{"compound": "amorphous InGaZnO4 of low density (5.53 g/cm³)", "system": "O atom (of a hydroxyl; neighbours Zn at 1.97 Å (which has 4 O), Ga at 2.21 Å (5 O), In at 2.25 Å (6 O); H at 0.968 Å; 0.97 Å from the defect) at interstitial H (charge +1; as a hydroxyl; nearest metals Zn at 2.5 Å, Ga at 2.7 Å, In at 2.8 Å, Zn at 2.9 Å and Zn at 3.0 Å)", "method": "LAK on r2SCAN geometries", "remark": "such values missed their lab check; a learned potential made the glass", "C_Q(¹⁷O) [MHz]": -6.96, "η (EFG)": 0.27}